Computed values

AgBr in P4/nmm by r²SCAN+rVV10 → electrons' distance to the next band at their edge 1.54 eV, holes' least distance to the next band, among the states near their edge 0.22 eV, hole mass in the lightest direction 1.10 mₑ, hole mass in the heaviest direction 2.81 mₑ, distance from the holes' edge to the other spin's 0.00 eV, holes' distance to the next band at their edge 0.43 eV; vs measured: AgBr (Fm-3m): hole mass 1.71 m_e (single crystal, polaron mass; one of two values from band anisotropy, cyclotron resonance)
BiMgSiS₄ in No. 126 by DFT-r2SCAN → calculated least direct gap 2.56 eV